HSEsol predicts that F incorporated on the O sublattice (F_O) (site 3 of 4) in monoclinic ordered Hf0.5Zr0.5O2 (space group #11) (12.5% F) has a theoretical widest band gap in the vicinity of the Fermi level of 4.487 eV, a theoretical occupied-unoccupied gap of 0.466 eV, a net spin magnetisation per cell of 1 μ_B and a largest on-site spin moment of 0.378 μ_B.
r²SCAN predicts that a neutral Hf-on-Zr antisite in Hf2ZrSe6 (space group P-3m1) (36-atom cell) has a theoretical widest band gap in the vicinity of the Fermi level of 0.457 eV and a theoretical occupied-unoccupied gap of 0.457 eV.
PBE0 predicts that orthorhombic TiSi3O8 (space group #65) has a theoretical widest band gap in the vicinity of the Fermi level of 4.385 eV and a theoretical occupied-unoccupied gap of 4.385 eV.
PBE0@PBE gives monoclinic YGaAl4N6 (yttrium gallium aluminum nitride) (space group #8) a theoretical widest band gap in the vicinity of the Fermi level of 4.726 eV and a theoretical occupied-unoccupied gap of 4.726 eV.